DFT results

CdCu$_2$S$_4$Si in Pnma, No. 62, (1 0 0) surface; r2SCAN+rVV10; surface energy σ 0.36 J m-2
AlInSb$_2$ in P-4m2, No. 115, neutral In monovacancy; r2SCAN+rVV10; net moment change per monovacancy (ΔM$_{vac}$) 0.00 Bohr magnetons
Ge$_5$SiSn$_2$ in I-4, No. 82; HSEsol; calculated smallest direct band-gap energy E$_g$,dir 0.86 eV; calculated fundamental gap including spin–orbit effects 0.58 eV; volumetric mass density 5.32 g/cc; ΔE vs. competing phases 35 meV per atom
C$_4$Ta$_3$Ti in Pm-3m, No. 221, (1 0 0) surface, slab: large; learned potential, on a structure that it relaxed and DFT didn't; H adsorption energy from a machine-learned potential (geometry optimized with that potential, not DFT) 0.30 eV
Au$_3$Ga$_3$Hf$_2$K in P-6m2, No. 187; r2SCAN; formation energy -0.49 eV/atom
O$_5$Sb$_2$Si in Cmc2$_1$, No. 36, (1 0 0) surface; r2SCAN; surface energy σ 0.06 J m-2
Au$_{14}$In$_3$LiZn$_{10}$ in P1, No. 1; r2SCAN; volumetric mass density 13.32 g/cc; ΔE vs. competing phases 37 meV per atom; crystal binding energy relative to isolated atoms 2.78 eV/atom; density of states at the Fermi energy 0.19 per eV per atom
W12FeAl in Cmmm; r2SCAN; net magnetization 0.00 μB/atom
Bi2TeO6 in P212121; r2SCAN with spin-orbit coupling; VBM spin splitting (r2SCAN) 4 meV; CB-edge spin splitting Δ$_c$ from r2SCAN 307 meV; linear-in-k spin-splitting parameter of the conduction band edge from r²SCAN 1.71 eV Å; r2SCAN Rashba fraction of the CBM spin texture 0.00 %; proportion of conduction band edge spin polarization along one axis, r2SCAN meta-GGA 100 %
OsSSi in Pmn2$_1$, No. 31; r2SCAN+rVV10; volume 15.1 Å³ per atom
Au$_3$GeLa$_4$ in Pmm2, No. 25; r2SCAN; bulk modulus B 67 GPa
Ac$_2$O$_5$Ti in P2$_1$/c, No. 14; r2SCAN; volumetric mass density 7.14 g/cc; ΔE vs. competing phases 12 meV per atom; crystal binding energy relative to isolated atoms 6.88 eV/atom